Simulation summary

## Fe1 Si5 (I4/mcm), (001) biaxial strain, ε = -2%
DFT (PBEsol) results
density of states within about 0.4 eV of the Fermi level: 0.499 states/eV per atom
energy relative to the unstrained cell: 11.04 meV/atom
mean in-plane stress, positive in tension: -7.012 GPa

## In2 Ta3 (R3̄m), at p = 2 GPa
CHGNet 0.3.0 (machine-learned potential) results
volume: 19.3 Å³ per atom